Simulation summary

1. MgZnO₂ (Pmc2₁) with In replacing 3.12% of the Zn atoms, a dopant density of 6.6×10²⁰ cm⁻³, ordered alloy, periodic array of neutral dopants, at the undoped r2SCAN lattice, no spin-orbit coupling: TASK on r2SCAN geometries (remark: the same calculation in HSE06 missed its lab check) calculated change in the band gap (undoped host with as many electrons in jellium) -0.048 eV, rise of the absorption edge (undoped host with as many electrons in jellium) 0.652 eV, optical effective mass (undoped host with as many electrons in jellium) 0.456 m_e, unscreened plasma energy (undoped host with as many electrons in jellium) 1.41 eV